First-principles data

r2SCAN ΔSCF on r2SCAN+rVV10 geometries run on bare monoclinic HfO2(-111), Hf atom (in Cl3Hf; bonded to 3 Cl, and to 2 O of the surface) of the adsorbed product of the step HfCl4 → HfCl3* + Cl*, coverage 0.76 per nm² (remark: its lab check passed, but had no case like this; its calibration, in a metal, may not carry over; the product may have lower forms; less sure for a transition metal in a compound) finished: core-level Hf 4f7/2 binding energy (from the vacuum level of the adsorbate-free surface, calibrated to one measured line) = 22.23 eV
r2SCAN+rVV10 run on Ir(111), with a quarter layer of O in fcc hollows (2×2), C atom (bonded to F and 2 C, and to Ir of the surface; one of 2 alike) of intact adsorbed hexafluorobutadiene, coverage 0.98 per nm² (remark: at best metastable, as a reacted form is lower; a bond of the surface opens) finished: bond length C-F = 1.36 Å, shortest bond length C-C = 1.43 Å, longest bond length C-C = 1.53 Å, bond length C-Ir (to the surface) = 2.10 Å, height above the adsorbate-free surface's top heavy atom = 1.0 Å
r2SCAN-D4//ωB97X-D3(BJ) run on abstraction reaction IrCl3 + SiH3 → IrCl2 + SiH3Cl in the gas phase (remark: the same calculation in ωB97M-V missed its lab check on transition metals' reaction enthalpies; strong spin-orbit coupling is left out) finished: reaction enthalpy at 298 K = -184.6 kJ/mol
r2SCAN+rVV10 run on Ru(0001) with a terrace F density of 1.0 per nm², etch step *Ru + *F → RuF(g) (the Ru is an adatom, and takes F from the terrace), periodic surface cell, 1.01 nm² in area (remark: the saddle may be that of another motion) finished: zero-point correction to the activation barrier = 0.00 eV
rev-vdW-DF2//r2SCAN+rVV10 run on amorphous Al2O3 with 7.2 OH per 100 Å² of surface, bis(cyclopentadienyl)dihydridomolybdenum adsorbed on a full inhibitor layer of (dimethylamino)trimethylsilane (bound by SiMe3(NMe2) + H* → SiC3H9* + C2H7N; 2.7 per nm²), less one molecule per cell,, 1.11 nm² of surface per supercell (remark: not checked against measurements; one patch of a glass that a learned potential made; the slab has a lower form) finished: molecular adsorption energy (negative if bound) = -0.78 eV
ωB97M-V//PBE0-D3(BJ) run on gaseous Cr(dmap)3, dmap: 1-dimethylamino-2-propoxo finished: energy of the broken-symmetry doublet relative to the quartet = 77.4 kJ/mol
rev-vdW-DF2 run on elementary step SiI3CH3* + * → CH3* + SiI3* on tetragonal WSi2(112) with Si termination (remark: this method missed its lab check; only an estimate, as no saddle converged) finished: activation barrier from the adsorbed reactant = 1.35 eV, energy of the transition state relative to the gas-phase reactant = 0.57 eV
RPBE//rev-vdW-DF2 run on IrSi (iridium silicide) [#62], (110)-oriented surface, outer planes as cut: Si/Si/Ir2/Si at depths of 0.0/0.4/0.9/1.4 Å, axes: 5.6 × 3.3 × 6.3 Å (remark: not checked against measurements) finished: surface energy (at mid-range chemical potentials) = 1.64 J/m²
DFT (r2SCAN) run on Ga2O3 (amorphous), Ga atom (neighbours O at 1.82, 1.83, 1.85 and 1.85 Å; nearest metal Ga at 2.96 Å; 2.15 Å from the defect) at an O vacancy holding one H (charge 0; as H on metal; the missing O was bonded to 3 Ga; nearest metals Ga at 2.2 Å, Ga at 2.4 Å, Ga at 2.6 Å, Ga at 3.1 Å and Ga at 3.3 Å) (remark: a learned potential made the glass; this form is never the stable one in HSE06) finished: net s spin on the atom (in its PAW sphere) = -0.001 electrons, net p spin on the atom (in its PAW sphere) = -0.001 electrons, net d spin on the atom (in its PAW sphere) = 0.000 electrons
HSE06 on r2SCAN geometries run on SiGe (F-43m) with In on 3.7% of the Ge sites (8.7×10²⁰ cm⁻³), ordered alloy, periodic array of neutral dopants, at the undoped r2SCAN lattice, no spin-orbit coupling (remark: not checked against measurements; the Fermi level is uncertain) finished: Fermi level below the valence band edge = 0.334 eV, Fermi level below the conduction band edge = 1.233 eV
DFT (r2SCAN) run on Al2Lu intermetallic [#227], Al vacancy finished: relaxation volume (192-site supercell) = -2.7 Å³, distance from the vacant site to the nearest Al atom = 2.66 Å
LC-ωPBE-D3(BJ)/SMD//B3LYP-D4 run on the aqueous reaction HF + Si(GeH3)2(OSiH3)2 → SiF(GeH3)(OSiH3)2 + GeH4, undissociated molecules at 1 mol/L in pure water, no explicit solvent (remark: checked against only a few measurements; the continuum hydrates HF too weakly) finished: Gibbs energy of reaction at 25 °C = -134.3 kJ/mol